Crystal & Space group & Theory & Remark & Result \\
\hline
MnInGaTe4 & I-4 & PET-OMat-S (machine-learned potential) & not the ground state & G_H 13.17 GPa; isotropic Young's modulus in the Voigt–Reuss–Hill (VRH) scheme 33.46 GPa; second-order elastic constant C11 33.53 GPa; second-order elastic constant C12 19.66 GPa; second-order elastic constant C13 18.32 GPa; second-order elastic constant C33 38.73 GPa \\
Pb2MgSnS4 & P2/m & PBEsol & - & G_H 31.83 GPa; isotropic Young's modulus in the Voigt–Reuss–Hill (VRH) scheme 81.71 GPa; ν (Hill average) 0.284; v_L (polycrystal) 4.141 km/s; transverse sound velocity v_t of the polycrystalline aggregate 2.275 km/s; Debye temperature (elastic) 264.9 K \\
BaAuGa₂Al & I4̄m2, No. 119 & PET-MAD-S 1.6 (machine-learned potential) & - & G_H 30.00 GPa; isotropic Young's modulus in the Voigt–Reuss–Hill (VRH) scheme 76.86 GPa; second-order elastic constant C11 106.2 GPa; second-order elastic constant C12 19.73 GPa; second-order elastic constant C13 45.67 GPa; second-order elastic constant C33 93.25 GPa \\
Cu2SnSiO6 & Pmm2 & rVV10 & not the ground state & G_H 30.25 GPa; isotropic Young's modulus in the Voigt–Reuss–Hill (VRH) scheme 77.38 GPa; largest atomic spin magnetic moment 0.628 μB; ν (Hill average) 0.279; v_L (polycrystal) 4.461 km/s; transverse sound velocity v_t of the polycrystalline aggregate 2.470 km/s \\
PbSnSSe & C2/m, No. 12 & SevenNet-0 (machine-learned potential) & - & G_H 19.32 GPa; isotropic Young's modulus in the Voigt–Reuss–Hill (VRH) scheme 51.01 GPa; ν (Hill average) 0.320; v_L (polycrystal) 3.327 km/s; transverse sound velocity v_t of the polycrystalline aggregate 1.711 km/s; Debye temperature (elastic) 189.0 K \\
PdMgSn & F4̄3m, No. 216 & PET-OMAD-S (machine-learned potential) & - & G_H 22.72 GPa; isotropic Young's modulus in the Voigt–Reuss–Hill (VRH) scheme 62.37 GPa; second-order elastic constant C11 110.7 GPa; second-order elastic constant C12 66.78 GPa; second-order elastic constant C44 23.25 GPa; ν (Hill average) 0.372 \\
SnHfSi₂O₈ & Cmmm, No. 65 & PET-OMAD-S (machine-learned potential) & - & G_H 131.1 GPa; isotropic Young's modulus in the Voigt–Reuss–Hill (VRH) scheme 333.6 GPa; ν (Hill average) 0.272; v_L (polycrystal) 7.935 km/s; transverse sound velocity v_t of the polycrystalline aggregate 4.442 km/s; Debye temperature (elastic) 682.8 K \\
Cu₂In₂SeSTe₂ & C2, No. 5 & PET-MAD-S 1.6+D3(BJ) (machine-learned potential) & - & G_H 20.26 GPa; isotropic Young's modulus in the Voigt–Reuss–Hill (VRH) scheme 54.39 GPa; highest Γ-point phonon frequency of the simulation cell 283.9 cm^-1; ν (Hill average) 0.343; v_L (polycrystal) 3.818 km/s; transverse sound velocity v_t of the polycrystalline aggregate 1.869 km/s \\
CsRbGe2F6 & Pm & PET-MAD-S 1.6 (machine-learned potential) & - & G_H 6.34 GPa; isotropic Young's modulus in the Voigt–Reuss–Hill (VRH) scheme 16.77 GPa; ν (Hill average) 0.323; v_L (polycrystal) 2.533 km/s; transverse sound velocity v_t of the polycrystalline aggregate 1.295 km/s; Debye temperature (elastic) 156.6 K \\
Ag₂HgHfSTe₃ & Cm, No. 8 & PBEsol & - & G_H 8.55 GPa; isotropic Young's modulus in the Voigt–Reuss–Hill (VRH) scheme 23.58 GPa; ν (Hill average) 0.379; v_L (polycrystal) 2.489 km/s; transverse sound velocity v_t of the polycrystalline aggregate 1.100 km/s \\
Ba₄O₃F₂ & C2/m, No. 12 & PET-OMAD-S (machine-learned potential) & - & G_H 19.41 GPa; isotropic Young's modulus in the Voigt–Reuss–Hill (VRH) scheme 51.61 GPa; ν (Hill average) 0.330; v_L (polycrystal) 3.880 km/s; transverse sound velocity v_t of the polycrystalline aggregate 1.956 km/s; Debye temperature (elastic) 229.2 K \\
CaAl₂C₂ & P3̄m1, No. 164 & PET-OMAD-S (machine-learned potential) & - & G_H 105.9 GPa; isotropic Young's modulus in the Voigt–Reuss–Hill (VRH) scheme 247.5 GPa; second-order elastic constant C11 283.0 GPa; second-order elastic constant C12 65.60 GPa; second-order elastic constant C13 48.41 GPa; second-order elastic constant C33 236.9 GPa \\
TiMoN & P31m & PET-OMat-S (machine-learned potential) & - & G_H 123.2 GPa; isotropic Young's modulus in the Voigt–Reuss–Hill (VRH) scheme 316.6 GPa; second-order elastic constant C11 415.4 GPa; second-order elastic constant C12 135.6 GPa; second-order elastic constant C13 179.8 GPa; second-order elastic constant C33 385.8 GPa \\
Cs₂PbCl₄Br₂ & I4/mmm, No. 139 & LDA & - & G_H 9.45 GPa; isotropic Young's modulus in the Voigt–Reuss–Hill (VRH) scheme 24.41 GPa; second-order elastic constant C11 31.86 GPa; second-order elastic constant C12 10.23 GPa; second-order elastic constant C13 16.45 GPa \\
Ca2CuO2Br & R-3m & PET-OMAD-S+D3(BJ) (machine-learned potential) & - & G_H 29.65 GPa; isotropic Young's modulus in the Voigt–Reuss–Hill (VRH) scheme 77.55 GPa; second-order elastic constant C11 110.4 GPa; second-order elastic constant C12 49.10 GPa; second-order elastic constant C13 41.67 GPa; second-order elastic constant C33 118.6 GPa \\
LaAu₄In & F4̄3m, No. 216 & PBEsol & - & G_H 25.04 GPa; isotropic Young's modulus in the Voigt–Reuss–Hill (VRH) scheme 70.12 GPa; second-order elastic constant C11 132.9 GPa; second-order elastic constant C12 109.0 GPa; second-order elastic constant C44 40.86 GPa; ν (Hill average) 0.400 \\